{"formula": "KFeSe₂", "sg": "C2/c", "xc": "GGA-PBEsol", "magnetization M [μB per atom]": 0.00}
{"formula": "Cr₆BC₃", "sg": "Amm2", "xc": "GGA-PBE", "magnetization M [μB per atom]": 0.00}
{"formula": "Gd₂Re₃Al₂B₄", "sg": "C2/c", "xc": "PBE+U", "magnetization M [μB per atom]": 0.00}
{"formula": "TiPS₄", "case": "nanosheet", "xc": "GGA-PBEsol", "magnetization M [μB per atom]": 0.07}
{"formula": "Pb2FeNbO6", "sg": "P4/mmm", "case": "+2.4% biaxial strain in the (001) plane", "xc": "revPBE", "remark": "not the ground state", "magnetization M [μB per atom]": 0.43}
{"formula": "cerium tritelluride", "case": "nanosheet, biaxial strain ε∥ = +2%", "xc": "r²SCAN+rVV10", "magnetization M [μB per atom]": 0.19}
{"formula": "L12 MnNi3", "sg": "Pm-3m", "case": "-1% uniaxial strain along [111]", "xc": "GGA-PBE", "magnetization M [μB per atom]": 1.20, "measured": "unstrained MnNi3 (Cu3Au type, Pm-3m): saturation moment per atom 1.1 μB (0 K, ordered state)"}
{"formula": "LaFeSe₃", "sg": "Pm3̄m", "xc": "HSE03", "magnetization M [μB per atom]": 0.93}
{"formula": "Y₂Fe₁₇C₂", "sg": "C2/m", "xc": "GGA-PBE", "magnetization M [μB per atom]": 1.69}
{"formula": "Co₂PdPtNi₂", "sg": "P3m1", "case": "under uniaxial strain of +1.6% in the [0001] direction", "xc": "GGA-PBEsol", "magnetization M [μB per atom]": 0.92}
{"formula": "BiRuAl2O6", "sg": "R3", "case": "on the lattice of BiRuFe2O6", "xc": "SCAN", "magnetization M [μB per atom]": 0.00}
{"formula": "cesium cobalt trichloride", "sg": "R3̄m", "xc": "GGA-PBEsol", "remark": "not the ground state", "magnetization M [μB per atom]": 0.60}
{"formula": "Mn2As", "sg": "P4/nmm", "case": "spins alternating (110) planes", "xc": "r²SCAN", "magnetization M [μB per atom]": 0.42}
{"formula": "Nd2Li3Ag", "sg": "R-3m", "case": "+2% uniaxial strain along [0001]", "xc": "GGA-PBEsol", "remark": "doubtful: the cells may be in different spin or electronic states, so their differences needn't come from the stated change", "magnetization M [μB per atom]": 1.48}
{"formula": "Fe₂CoCu", "sg": "P2/m", "xc": "DFT-LDA", "magnetization M [μB per atom]": 1.65}
{"formula": "Mn3PtN", "sg": "P-4m2", "case": "-3.6% biaxial strain in the (001) plane, other dimensions held", "xc": "GGA-PBEsol", "magnetization M [μB per atom]": 0.00}
{"formula": "K2NiF4-type La₂NiO₄", "xc": "GGA-PBE", "magnetization M [μB per atom]": 0.16}
{"formula": "La₂RuCuSb₄", "sg": "P4̄m2", "xc": "GGA-PBE", "magnetization M [μB per atom]": 0.04}
{"formula": "Co", "sg": "Fm-3m", "xc": "r²SCAN", "magnetization M [μB per atom]": 1.84, "measured": "saturation moment per atom 1.7 μB (close-packed cubic)"}
{"formula": "lanthanum chromium oxide", "sg": "Pnma", "case": "cell parameters taken from YCrO₃", "xc": "GGA-PBE", "magnetization M [μB per atom]": 0.60}
{"formula": "AlB2-type CrB2", "sg": "P6/mmm", "xc": "r²SCAN", "remark": "not the ground state", "magnetization M [μB per atom]": 0.62}
{"formula": "Ba₃Sr₂Mn₅O₁₄", "sg": "P3̄m1", "xc": "PBE+U", "magnetization M [μB per atom]": 0.71}
{"formula": "WTiV2O8", "sg": "P2/m", "case": "at 8 GPa", "xc": "GGA-PBE", "magnetization M [μB per atom]": 0.27}
{"formula": "Bi2FeAlO6", "sg": "R3", "case": "+2.4% biaxial strain in the (11-20) plane", "xc": "AM05", "magnetization M [μB per atom]": 0.50}
{"formula": "VPtTe₄", "sg": "C2/m", "case": "under uniaxial strain of -2.25% in the [001] direction", "xc": "PBE+D3(BJ)", "magnetization M [μB per atom]": 0.25}
{"formula": "Ge₂V₂Te₅", "sg": "P3̄m1", "xc": "DFT-LDA", "magnetization M [μB per atom]": 0.45}
{"formula": "Lu3Gd2Si3", "sg": "P63/mcm", "xc": "PBE+U", "magnetization M [μB per atom]": 1.86}
{"formula": "L12 Ni₃Fe", "sg": "Pm3̄m", "xc": "PW91", "magnetization M [μB per atom]": 1.19, "measured": "saturation moment per atom 1.22 μB (single crystal, 300 K, atomically ordered, volume magnetization)"}
{"formula": "Sr₂ZrRuO₆", "sg": "C2/m", "case": "under uniaxial strain of -0.75% in the [100] direction", "xc": "GGA-PBE", "magnetization M [μB per atom]": 0.20}
{"formula": "NiO", "case": "sheet, +1% biaxial strain in its plane", "xc": "DFT-LDA", "magnetization M [μB per atom]": 0.50}
{"formula": "Ni₄TiGeO₈", "sg": "F4̄3m", "xc": "RPBE", "remark": "not the ground state", "magnetization M [μB per atom]": 0.57}
{"formula": "Ag₃NiF₆", "sg": "Fm3̄m", "xc": "PBE+U", "magnetization M [μB per atom]": 0.10}